Simulation summary

[r²SCAN+rVV10 with HSE06 band edges] Fm-3m Li2Se(111) on P63/mmc SrCuAs(0001): valence band offset (Li2Se relative to SrCuAs) = -2.43 eV, conduction band offset (Li2Se relative to SrCuAs) = 0.721 eV
[r²SCAN+rVV10] MgBr2(0001) (P-3m1)/CsICl2(12-32) (R-3m) junction: separation work = 0.126 J/m^2, shortest film–substrate distance = 3.52 Å, dipole potential step across the interface = -0.0553 eV
[r²SCAN+rVV10] Pm-3m KZnF3(100) on Pm-3m KMnF3(100): separation work = 1.41 J/m^2, shortest film–substrate distance = 1.94 Å, dipole potential step across the interface = 1.01 eV
[r²SCAN+rVV10] Cmcm TaB(010) on Cmcm VB(001), fit 3: separation work = 5.17 J/m^2, shortest film–substrate distance = 2.17 Å